Within HSE06-D3(BJ)//r2SCAN+rVV10, the etch step (*N)2(*NH)SiBr + HCl(g) → (*N)2(*NH)SiCl + HBr(g) (HCl replacing Br) on NH2/NH-terminated β-Si3N4(0001) (6.0 NH2/nm², 6.0 NH/nm²) (in-plane cell area of 1.50 nm²) is found to have a calculated energy gap Eg of the thin slab with its surface states prior to the reaction of 4.42 eV, a vacuum-aligned HOMO level of the starting slab of -5.16 eV, an E_LUMO (slab, before reaction, vs. vacuum) of -0.74 eV, a calculated band gap Eg of the thin slab after reaction (surface states included, any gas-phase product removed) of 4.36 eV, a highest occupied eigenvalue of the reacted slab, referenced to the vacuum level, with no gas-phase products present of -5.13 eV and a vacuum-referenced energy of the slab's lowest unoccupied state after reaction and desorption of any volatile product of -0.77 eV.
An O atom (bonded to 3 In at 2.14 to 2.28 Å) in amorphous In-Ga oxide (In:Ga = 3:1) (defect-free, quenched sample 6) was studied in r2SCAN with semicore states (remark: such values missed their lab check; a learned potential made the glass; the sign means little, as η is near 1), where its C_Q(¹⁷O) equals 3.25 MHz.